Simulation summary

MgO (magnesium oxide) in Fm-3m, point defect S_O, charge +1, spin 1/2, about D2h symmetry, nucleus: Mg with 6 O at 2.07 to 2.18 Å, 4.73 Å from the atom with the most spin, mean of 4 alike / r2SCAN on HSE06 geometries / e²qQ/h for ²⁵Mg 2.08 MHz / integrated spin magnetization in the atom's Voronoi volume 0.001 electrons